- borophosphosilicate glass with three B and two P to 14 Si (modelled as Si28B6P4O75), reaction B-O + CH3OH → B-OCH3 + H-O of one molecule with one B-O bond, at one 1.36 Å bond picked as typical, with the attacked B bonded to 3 O, and the leaving O to 1 B and 1 Si at an angle of 139° to the bond, with the molecule beside it, before it reacts: r²SCAN+rVV10 (remark: the glass is a bond-switching model; other bonds change too) partial charge of the attacked boron from Bader analysis 2.43 e, Bader charge of the leaving oxygen -1.62 e, QTAIM charge of the molecule's O atom -1.27 e, q$_{Bader}$(transferred H) 0.67 e